Calculated properties

When an In atom (neighbours O at 2.07, 2.11, 2.25, 2.26, 2.27 and 2.29 Å; nearest metal Zn at 3.09 Å; 3.21 Å from the defect) at interstitial H (charge +1; as a hydroxyl; nearest metals Zn at 2.5 Å, In at 2.6 Å, Ga at 3.0 Å, In at 3.0 Å and In at 3.2 Å) in InGaZnO₄ (amorphous) is calculated with r2SCAN ΔSCF (remark: not checked against measurements; a learned potential made the glass; includes a lasting rearrangement of the glass; without the cell's charged background, about 0.2 eV higher per unit of positive charge), the E_B(In 3d) − ⟨E_B(In 3d, defect-free film)⟩ is 0.01 eV.